DFT results

Within MS2, IrPdGe (P-62m) is found to have an enthalpy of formation of -0.3 eV/atom.
Within DFT (PBE), Na2MgPb (P63/mmc) is found to have an enthalpy of formation of -0.1 eV/atom.